First-principles data

* Cu (copper) (Fm-3m), Nb substituting for Cu at the (111) coherent twin boundary: DFT (r2SCAN) Bader charge of Nb at the site nearest the fault plane 1.11 e, shortest interatomic distance from Nb at the site adjacent to the fault plane (closest site) 2.587 Å, net atomic charge of Nb from Bader analysis, far from the fault 1.10 e, shortest bond length of Nb in the bulk-like region away from the fault 2.587 Å, ΔV_rel at a site remote from the fault plane 8.2 Å³
* RuAl (Pm-3m), Nb on Ru's site at the top of the slip by [001] on (110): DFT (r2SCAN) (remark: this method probably overstates the magnetism) Bader charge of Nb at the site nearest the fault plane 0.60 e, shortest interatomic distance from Nb at the site adjacent to the fault plane (closest site) 2.544 Å, net atomic charge of Nb from Bader analysis, far from the fault 0.84 e, shortest bond length of Nb in the bulk-like region away from the fault 2.743 Å